ZrPt2Al4 in Pnma, no. 62 by DFT (r2SCAN) -> mean interband ε2 from 800 to 2500 nm 29
FeNi2PtN in P4/mmm, no. 123 by DFT (r2SCAN) -> permittivity at 633 nm (ε1) 0.50, permittivity at 633 nm (ε2) 22
CaMn8S16 in P-3m1, no. 164 by r2SCAN+rVV10 -> log moment slope with log volume 0.29, hydrostatic bulk modulus 39.9 GPa
cuprosklodowskite (CuU2Si2O10(OH)2·6H2O) by DFT (r2SCAN) -> nearest neighbours (H–O) 0.97 Å, nearest neighbours (Si–O) 1.61 Å, nearest neighbours (U–O) 1.81 Å, nearest neighbours (Cu–O) 1.95 Å
BaScO(AsO4) in C2/c by DFT (r2SCAN) (remark: elastically unstable) -> density 4.75 g/cm³
YScP in I4/mmm, no. 139 by DFT (r2SCAN) -> field gradient Vzz (P) 0.57 ×10²¹ V/m², field gradient's asymmetry (P) 0.00
CaAu2GaAl in I-4m2 by DFT (r2SCAN) -> mean Bader basin volume (Ca) 14.4 Å³, mean Bader basin volume (Au) 30.9 Å³, mean Bader basin volume (Ga) 16.3 Å³, mean Bader basin volume (Al) 9.2 Å³
Zn2Te3O7(TeO3) in Pnma, no. 62 by r2SCAN shifted to the HSE06 gap -> refractive index at 589 nm (along a) 2.19, refractive index at 589 nm (along b) 2.22, refractive index at 589 nm (along c) 2.08
Y2TaIr4Ga3 in P-4m2, no. 115 by DFT (r2SCAN) -> electrons per atom (filled shells, Ga 4s) 1.1, band centre from the Fermi level (filled shells, Ga 4s) -7.40 eV, electrons per atom (filled shells, Ga 4p) 2.4, band centre from the Fermi level (filled shells, Ga 4p) -3.45 eV
Sr2LaBiO6 in C2/m by r2SCAN shifted to the HSE06 gap -> refractive index at long wavelengths 1.99, electronic permittivity 3.94, refractive index at 589 nm 2.04, birefringence at long wavelengths 0.028, birefringence at 589 nm 0.030, Abbe number 24
calcium perrhenate in P-3m1, no. 164 by r2SCAN+rVV10 -> nearest neighbours (Re–O) 1.71 Å, nearest neighbours (Ca–O) 2.33 Å
Sr2Rh3Cu in R-3m by DFT (r2SCAN) -> bulk modulus 100 GPa
niobium(II) sulfide in Cm, no. 8 by DFT (r2SCAN) -> formation energy -1.1 eV/atom
LiMo3O4(PO4)3 in P-1 by r2SCAN+U -> mean Bader charge (Li) 0.94 e, mean Bader charge (Mo) 2.75 e, mean Bader charge (P) 3.90 e, mean Bader charge (O) -1.31 e
LaPd2SnAs in P4/nmm by DFT (r2SCAN) -> field gradient Vzz (La) -3.34 ×10²¹ V/m², field gradient's asymmetry (La) 0.00, quadrupole coupling size (La) 16.6 MHz, highest NQR line (La) 3.56 MHz, field gradient Vzz (Sn) 1.71 ×10²¹ V/m², field gradient's asymmetry (Sn) 0.00
TcBr3 in Pmmn by r2SCAN+rVV10 -> largest spin moment within a sphere 1.01 μB, best other order less best altermagnet -38 meV per magnetic atom
CaVSbO6 in P-31c, no. 163 by DFT (r2SCAN) -> electron mass (in the ab plane) 0.96 m_e, electron mass (along c) 13 m_e
CsK2SrCl5 in Immm, no. 71 by r2SCAN+rVV10 -> formation energy -2.5 eV/atom
HgI3 in C2, no. 5 by r2SCAN+rVV10 -> mean Bader charge (Hg) 0.44 e, mean Bader charge (I) -0.15 e
CsPbCrF6 in Imma, no. 74 by r2SCAN+U shifted to the HSE06 gap -> onset of direct absorption at 1 per μm 5.88 eV, calculated onset above band gap 1.06 eV, onset of direct absorption at 10 per μm 6.88 eV, direct absorption at 589 nm 0.00 per μm, efficiency of an ideal solar cell 0.5 μm thick by direct absorption 0.0 %
InGaCr2O6 in R3, no. 146 by r2SCAN+U -> Curie temperature 35 K, mean field temperature 52 K, Curie Weiss temperature 52 K, magnon bandwidth 20 meV, spin wave stiffness 18 meV Å², exchange stiffness 0.41 pJ/m
Sr2SiTe2S2 in P21/m, no. 11 by r2SCAN+rVV10 -> distance to the next valence band 0.62 eV
ZrCo2Ge2 in I4/mmm, no. 139 by DFT (r2SCAN) -> net magnetic moment 0.0 μB/atom
MgSe in I4/m by r2SCAN+rVV10 -> mean Bader basin volume (Mg) 6.9 Å³, mean Bader basin volume (Se) 48.5 Å³